First-principles data

formula	case	functional	remark	mean formation energy per adsorbate (3.7 per nm², against CH4(g) and H2(g)) [eV]
an adlayer of Cp on Si-terminated C49-TiSi2(021) (axes a < c < b)	1.36 nm² cell	r²SCAN+rVV10//rev-vdW-DF2	not checked against measurements; the surface itself rearranges	6.25